Calculated properties

gaseous GeMe3(O2CH)⁺, doublet, cation of: (formato)trimethylgermane by ωB97X-D3(BJ) → zero-point energy 3.615 eV
Ti-substituted Pbca Hf0.5Zr0.5O2 (antipolar orthorhombic), Ti/(all cations) = 25%, fully relaxed, single Hf12Zr12Ti8O64 SQS by r2SCAN+rVV10 (remark: not checked against measurements) → energy relative to the polar Pca21 phase -7.2 meV per formula unit
Al vacancy on Al/Cu-terminated θ-CuAl2(101), top atoms rearranged into the most stable geometry found in the bulk-terminated surface cell by RPBE (remark: the same calculation in r2SCAN missed its lab check on pure metals' adatoms; its lowest form is Al vacancy plus Al on Cu's site plus Cu on Al's site; this form of the face wouldn't be stable in equilibrium; the path runs obliquely to this direction) → migration barrier (along [-1-11]) 0.58 eV, migration barrier counted from the lowest metastable state on its path (along [-1-11]) 0.47 eV, migration barrier (across [-1-11]) 0.58 eV, migration barrier counted from the lowest metastable state on its path (across [-1-11]) 0.47 eV
wurtzite GaN (space group #186), vacant Ga site adjacent to an interstitial H atom (Va_Ga–H_i), charge +1, spin 3/2, about Cs symmetry, nucleus: Ga with 4 N at 1.93 to 1.94 Å, 1.94 Å from the atom with the most spin, mean of 2 alike, the higher in isotropic coupling's size of 2 such by PBEsol on HSE06 geometries (remark: a state with opposed spins is lower; the ground state is unsure; the isotropic part lacks core polarization) → isotropic ⁶⁹Ga hyperfine coupling a -30.1 MHz, axial ⁶⁹Ga hyperfine coupling b (A∥ = a + 2b) -0.76 MHz
GaP(001)-2×2:H, reaction GaCH3(g) + H* → GaH(CH3)* (insertion in a surface bond) at a surface P atom, 1 H/dimer, cell area 1.18 nm² by rev-vdW-DF2//r2SCAN+rVV10 (remark: not checked against measurements) → activation barrier (from the adsorbed state) 0.54 eV, transition-state energy (relative to the separated reactants) -0.20 eV, reverse barrier 1.24 eV
periclase (MgO), Y-on-Mg substitution (Y_Mg), [defect] = 1×10²⁰ cm⁻³, q = +1, ignoring scattering from mobile carriers by HSE06 (partly with r2SCAN force constants) + T-matrix and Boltzmann transport (remark: the same calculation in r2SCAN missed its lab check on dopants that give free carriers; the defect's scattering is probably a little low) → lattice thermal conductivity at 200 K 59.0 W/(m K), lattice thermal conductivity at 400 K 30.9 W/(m K), lattice thermal conductivity at 600 K 20.6 W/(m K)
Ga1 In1 O4 Zn1 (space group #10), Al-on-Ga substitution adjacent to a Hf-on-In substitution (Al_Ga–Hf_In), Ga and Zn ordered in rows, charge +1, on the In site with 6 O at 2.17 to 2.23 Å, atom: O with 1 Al at 1.81 Å, 2 Zn at 2.01 to 2.02 Å and 1 Hf at 2.34 Å, 1.8 Å from the defect by r²SCAN → Bader charge of O (ground state) -1.45 e, change in the Bader charge of O (from the perfect crystal) -0.15 e
m-HfO2, Si-on-Hf substitution adjacent to an interstitial Cu atom (Si_Hf–Cu_i), charge +1, C1 symmetry, local vibrational mode: the only one, mainly a stretch of O-Si by RPBE at r2SCAN's lattice (remark: its lab check passed, but had no case like this; the structure may be metastable in r2SCAN; may lie within the host's longitudinal optical band) → harmonic wavenumber 816 cm-1
amorphous Al2O3 with 7.2 OH per nm², reaction O-H* + Ru(EtCp)2 → O-Ru(EtCp)* + EtCpH (Ru(EtCp)2 = bis(ethylcyclopentadienyl)ruthenium) at a full inhibitor layer of bis(dimethylamino)dimethylsilane (bound by SiMe2(NMe2)2 + H* → SiC4H12N* + C2H7N; 1.8 per nm²), 1.11 nm² cell, gas at 10 Pa by transition-state theory on optB88-vdW//r2SCAN+rVV10 (remark: not checked against measurements; one patch of a glass that a learned potential made; the slab has a lower form; with estimated vibrations) → log10 of the net rate per site in s⁻¹, ignoring competing reactions (150 °C) -30.3, log10 of the net rate per site in s⁻¹, ignoring competing reactions (250 °C) -25.0, log10 of the net rate per site in s⁻¹, ignoring competing reactions (350 °C) -21.4
amorphous Ga-Zn oxide (Ga:Zn = 5:1), O atom (bonded to 2 Ga and 1 Zn; 3.14 Å from the defect) at an O vacancy (charge 0; the missing O was bonded to 3 Ga; nearest metals Ga at 1.5 Å, Ga at 1.9 Å, Ga at 2.5 Å, Ga at 3.1 Å and Ga at 3.5 Å) by LAK on r2SCAN geometries (remark: such values missed their lab check; a learned potential made the glass) → quadrupole coupling C_Q of ¹⁷O 1.95 MHz
pair of neutral C and Cr atoms in vacuum, lowest-energy electronic solution found, interaction potential in units of the bare nucleus–nucleus Coulomb energy by scalar-relativistic r2SCAN (remark: not checked against measurements) → screening function (0.1 Å apart) 0.502, screening function (0.125 Å apart) 0.439, screening function (0.15 Å apart) 0.386, screening function (0.2 Å apart) 0.299, screening function (0.25 Å apart) 0.232, screening function (0.3 Å apart) 0.182
C2H6 on CH3-passivated amorphous SiO2 with 4.1 Si-bound CH3 groups per square nanometre, 0.69 intact molecules per nm² by ωB97M-V//r2SCAN+rVV10 (remark: not checked against measurements; one small patch, and a learned potential made the glass) → adsorption energy (negative if bound) -0.35 eV
Ca1 Ge2 Zn2 (space group #139) by r²SCAN → lattice constant a 4.253 Å, lattice constant c 10.597 Å [experiment: a = 4.21, c = 10.85 Å (ThCr2Si2 type)]
aqueous equilibrium [Ce(H2O)9]⁴⁺ + C2H3O2⁻ ⇌ [Ce(C2H4O2)(OH)(H2O)7]³⁺ + H2O, ligand, in any protonation state: acetate by r2SCAN-D4/SMD//B3LYP-D4 with 12 explicit outer waters (remark: the same calculation in ωB97M-V/SMD missed its lab check; the method's mean absolute error on like measurements is 1.9 log units) → log10 of the binding constant at 25 °C 5.6
one Ar atom on free-standing graphene with a 21.8° tilt boundary of pentagons and heptagons by rev-vdW-DF2 on r2SCAN+rVV10 geometries (remark: r2SCAN+rVV10 missed its lab check on the few such cases measured; bonds of the sheet break open; partly strain, at r2SCAN+rVV10's lattice constant) → energy relative to the free gas (at the transition state for passing through) 14.55 eV, barrier to pass through the sheet from its physisorption well 14.65 eV
Ga-doped monoclinic ZrO2 (P21/c) with Ga on 6.25% of cation sites and charge-compensating vacancies on 1.56% of O sites, epitaxially strained to the (001) plane of the polar phase at +2% biaxial strain, in its own lowest-energy orientation, single Zr30Ga2O63 SQS by r2SCAN+rVV10 (remark: not checked against measurements) → calculated band gap (counting any defect levels) 4.16 eV
Zr3Al (space group Pm-3m) by RPBE (remark: not checked against measurements) → squared Drude plasma energy 12.8 eV²
zinc-blende GaAs (space group F-43m), P migration by the vacancy mechanism, path: the lowest for long-range travel, on As's site, paired with a vacancy of As, charge -1 by r²SCAN (remark: a rival form or path lies close; this method missed its lab check) → migration barrier at a hydrostatic volume change of -1.5% 2.451 eV, migration barrier at a hydrostatic volume change of +1.5% 2.314 eV, migration barrier at -2% biaxial strain in the (001) plane in the most favourable orientation 2.514 eV, migration barrier at +2% biaxial strain in the (001) plane in the most favourable orientation 2.196 eV, migration barrier at -1% strain under uniaxial stress along [110] in the most favourable orientation 2.367 eV, migration barrier at +1% strain under uniaxial stress along [110] in the most favourable orientation 2.315 eV
electron-impact dissociative attachment of MoClBr gas forming MoBr and Cl⁻ by r2SCAN-D4//ωB97X-D3(BJ) (remark: not checked against measurements) → thermochemical threshold energy at 0 K 0.37 eV
reaction Al(dmap)(CH3)* → Al(dmap)* + CH3* on Ni(111), dmap: 1-dimethylamino-2-propoxide by optB88-vdW//rev-vdW-DF2 (remark: the same calculation in rev-vdW-DF2 missed its lab check) → activation barrier from the adsorbed reactant 0.44 eV
amorphous In-Ga mixed oxide with a molar In-to-Ga ratio of 3:1, O atom (bonded to 3 In and 1 Ga; 2.68 Å from the defect) at interstitial H (charge +1; as a hydroxyl; nearest metals In at 2.4 Å, Ga at 2.7 Å, In at 2.7 Å, In at 2.8 Å and In at 2.9 Å) by r²SCAN (remark: such values missed their lab check; a learned potential made the glass) → quadrupole coupling C_Q of ¹⁷O -2.35 MHz, field-gradient asymmetry η 0.65
L12 Al3Sc Σ5 (210)[001] symmetric tilt boundary with Mn replacing Sc, solute concentration per unit boundary area: 2.68 nm⁻² by LDA + Landauer transport (remark: the same calculation in r2SCAN missed its lab check on pure metals' clean boundaries; what a magnetic solute adds depends strongly on the functional; may not be converged) → specific resistance added to the clean boundary's 0.46 fΩ m², specific resistance 1.94 fΩ m², mean electron reflection probability 52.9 %, Landauer conductance per area 0.2721 ×10¹⁵ S/m²
electron-impact ion-pair formation from gas-phase GeFCl3 giving GeFCl2⁺ and Cl⁻ by PBE0-D3(BJ)//ωB97X-D3(BJ) (remark: not checked against measurements) → thermochemical threshold energy at 0 K 9.20 eV
CH3NC(CH3)NCH(a) → CH3CNCH3(a) + HCN(a) on the ruthenium (10-11) surface by harmonic transition-state theory on RPBE//rev-vdW-DF2 → log10 of the forward rate constant in s⁻¹ (200 °C) 4.3, log10 of the forward rate constant in s⁻¹ (300 °C) 5.7, log10 of the forward rate constant in s⁻¹ (400 °C) 6.8, log10 of the backward rate constant in s⁻¹ (300 °C, per site at unit coverages) 3.1
Gd-doped polar orthorhombic Hf0.5Zr0.5O2 (Pca2₁) with Gd on 6.25% of cation sites and charge-compensating vacancies on 1.56% of O sites, epitaxially strained to the (001) plane of the polar phase at -1% biaxial strain, in its own lowest-energy orientation, single Hf15Zr15Gd2O63 SQS by r2SCAN+rVV10 → effective coordination number of Gd 6.4, mean bond length of Gd 2.286 Å, effective coordination number of Hf 6.7, mean bond length of Hf 2.124 Å, effective coordination number of Zr 6.6, mean bond length of Zr 2.134 Å
[Ru(C3H3NS)(H2O)5]³⁺(aq), octahedral, doublet, ligand bound by 1 ring N; ligand, in any protonation state: thiazole by ωB97M-V/SMD//B3LYP-D4 with no outer waters → intrinsic atomic orbital charge on Ru 1.41 e, intrinsic atomic orbital charge on the thiazole ligand 0.37 e, mean intrinsic atomic orbital charge per water ligand 0.25 e, intrinsic atomic orbital charge on the most positive H 0.459 e, spin population on Ru 0.92
a-InGaZnO (In:Ga:Zn = 1:3:2), Ga atom (bonded to 4 O; 3.88 Å from the defect) at interstitial H (charge -1; as H on metal; nearest metals Zn at 1.7 Å, In at 1.8 Å, Ga at 2.8 Å, In at 3.2 Å and Zn at 3.2 Å) by LAK on r2SCAN geometries (remark: such values missed their lab check; a learned potential made the glass; the structure isn't a minimum in HSE06; usually not the lowest form at this charge) → quadrupole coupling C_Q of ⁷¹Ga 17.3 MHz
gaseous Zn(NHtBu), name: (tert-butylamido)zinc by ωB97M-V//ωB97X-D3(BJ) → Zn 4s share of the extra electron's orbital in the relaxed anion 68 %, N 2p share of the extra electron's orbital in the relaxed anion 12 %, N 2s share of the extra electron's orbital in the relaxed anion 6 %, share of the extra electron's orbital in the relaxed anion that lies outside the free atoms' occupied shells 12 %, root-mean-square radius of the extra electron's orbital in the relaxed anion 2.1 Å
Σ51 (117)[1-10] symmetric tilt grain boundary in CsCl-type RuAl by r2SCAN + Landauer transport (remark: this method missed its lab check on pure metals' clean boundaries) → specific resistance of one spin channel alone (spin up) 1.30 fΩ m², specific resistance of one spin channel alone (spin down) 1.41 fΩ m²
freestanding 2H-WS2 (monolayer, 2% biaxial compressive strain) with one S interstitial inside the sheet by r2SCAN+rVV10 (remark: the same atoms are lower as another defect; such values missed their lab check) → transition level above valence band (0/-1) 1.88 eV, transition level below conduction band (0/-1) 0.22 eV, transition level relative to the vacuum level (0/-1) -3.98 eV
Ru2 Si1 (space group #62), Si–vacancy pair on the Ru sublattice by r²SCAN (remark: not checked against measurements; a lower path may exist) → migration volume (along c) 1.4 Å³, Vineyard attempt frequency (along c) 8.4 THz, magnitude of the saddle's imaginary frequency (along c) 3.6 THz
host O atom near the interface of a-SiO2 on a-InGaZnO4, 3.3 Å into the amorphous InGaZnO4 from interface 1, total charge +1, reaction: O-H → H on another O, sought towards the channel's middle by HISS + transition-state theory with a kT/h prefactor (remark: one path at one site in one model; may include a change elsewhere in the stack; the products have a lower arrangement; not checked against measurements) → log10 of the zero-point-corrected reverse rate per second (at 125 °C) 7.5, log10 of the zero-point-corrected reverse rate per second (at 400 °C) 10.0